At the PBE level, SrMnCO2 (space group Pmmm) (+1% uniaxial strain along [100]) shows a N(E) within ~0.4 eV of E_F of 0.323 states/eV per atom and a maximum local spin moment of 1.826 μ_B.
At the PBE level, Zr3Ti4N7 (space group C2/m) (+1.6% uniaxial strain along [001], other dimensions held) shows a N(E) within ~0.4 eV of E_F of 0.407 states/eV per atom.
At the LDA level, AuSb2GaTe5 (space group P-3m1) (+3% shear strain between [0001] and [1-100]) shows a N(E) within ~0.4 eV of E_F of 0.479 states/eV per atom.
According to r2SCAN, CoNi7Ge4Si4 (space group Pm) (+2% biaxial strain in the (010) plane, other dimensions held) has a N(E) within ~0.4 eV of E_F of 0.305 states/eV per atom, an E_strained − E_unstrained of 9.942 meV per atom and an average in-plane stress (tensile positive) of 6.184 GPa.
At the vdW-DF level, molybdenum diphosphide (space group P63/mmc) shows a N(E) within ~0.4 eV of E_F of 0.766 states/eV per atom.
According to WC, CaMg14Nb (space group P-6m2) (-1.6% biaxial strain in the (0001) plane) has a N(E) within ~0.4 eV of E_F of 0.608 states/eV per atom.
According to r2SCAN, Li2WO3 (space group C2/c) (on the lattice of Li2CrO3) has a N(E) within ~0.4 eV of E_F of 0.207 states/eV per atom.
At the LDA level, Au2V3S6Te (space group P-62m) (remark: doubtful: the average over energy may be far from the value at the Fermi level itself, and can even change the other way) shows a N(E) within ~0.4 eV of E_F of 0.384 states/eV per atom.
At the GFN1-xTB (tight binding) level, Mo3ReS8 (space group Pmm2) (remark: doubtful: it relaxed to a cell whose proportions differ from the given one's by over 8%) shows a N(E) within ~0.4 eV of E_F of 0.272 states/eV per atom.
According to PBE, Sc2Pt8GaSb (space group R3m) (at 6 GPa) has a N(E) within ~0.4 eV of E_F of 0.452 states/eV per atom.
According to r2SCAN, Ti2W2AlC3 (space group P3m1) has a N(E) within ~0.4 eV of E_F of 0.279 states/eV per atom.
According to LDA, CrGa4 (space group C2/m) (-2% biaxial strain in the (001) plane) has a N(E) within ~0.4 eV of E_F of 0.490 states/eV per atom and a maximum local spin moment of 2.753 μ_B.
According to PBEsol, PtNi3PbSi (space group P3m1) has a N(E) within ~0.4 eV of E_F of 0.573 states/eV per atom.
At the LDA level, NbTiN2 (space group P-6) (on the lattice of NbRuN2) shows a N(E) within ~0.4 eV of E_F of 0.423 states/eV per atom.
According to r2SCAN, V6O7F5 (space group Amm2) (Amm2 order with 62% unlike pairs) has a N(E) within ~0.4 eV of E_F of 0.364 states/eV per atom, an electron spin polarization in an energy window around E_F of 100 % and a maximum local spin moment of 1.620 μ_B.
According to TPSS, ZrWMo2S8 (space group Pmm2) (+2% uniaxial strain along [100]) (remark: doubtful: the average over energy may be far from the value at the Fermi level itself, and can even change the other way) has a N(E) within ~0.4 eV of E_F of 0.299 states/eV per atom.